Computed values

With r²SCAN+rVV10, we obtain for Ag₂K₂Te₃ (Cmcm) a permittivity at 633 nm (ε1) of 7.8 and a permittivity at 633 nm (ε2) of 2.4.

Calculations on MnCrTi (Amm2) with r2SCAN yield an electrons per atom (filled shells, Ti 3d) of 2.9, a band centre from the Fermi level (filled shells, Ti 3d) of -1.53 eV, an electrons per atom (filled shells, Cr 3d) of 5.2, a band centre from the Fermi level (filled shells, Cr 3d) of -1.99 eV, an electrons per atom (filled shells, Mn 3d) of 5.8 and a band centre from the Fermi level (filled shells, Mn 3d) of -2.41 eV.

With HSE06, we obtain for LaS₂H (P2₁/m) a calculated band gap of 3.40 eV.

Calculations on CuNH₃Cl (I2₁3) with r²SCAN+rVV10 yield an electrons per atom (filled shells, Cu 3d) of 9.7, a band centre from the valence band top (filled shells, Cu 3d) of -1.68 eV, an electrons per atom (filled shells, N 2p) of 4.4, a band centre from the valence band top (filled shells, N 2p) of -7.48 eV, an electrons per atom (filled shells, H 1s) of 0.5 and a band centre from the valence band top (filled shells, H 1s) of -8.56 eV.